{"formula": "Zr6FeGa2", "sg": "P-62m", "case": "neutral Ga vacancy, 27-atom cell", "xc": "r2SCAN", "average outward breathing displacement of the defect's nearest neighbours [Å]": -0.022, "displacement d_max of the most displaced host atom [Å]": 0.197}
{"formula": "AgCu3V4O12", "sg": "Im-3", "case": "neutral Ag-on-V antisite, 40-atom cell", "xc": "r2SCAN", "average outward breathing displacement of the defect's nearest neighbours [Å]": 0.217, "displacement d_max of the most displaced host atom [Å]": 0.226}